Q: What does HSE06 hybrid DFT give for substitutional As on the Mg site (As_Mg) in rock-salt MgO?
A: The distance from the As atom to its nearest neighbour, O (charge +3) is 1.85 Å, the displacement of the As atom from the lattice site (charge +3) is 0.00 Å, the distance from the As atom to its nearest neighbour, O (charge +1) is 2.11 Å, the displacement of the As atom from the lattice site (charge +1) is 0.01 Å, the distance from the As atom to its nearest neighbour, O (charge 0) is 2.14 Å and the displacement of the As atom from the lattice site (charge 0) is 0.01 Å.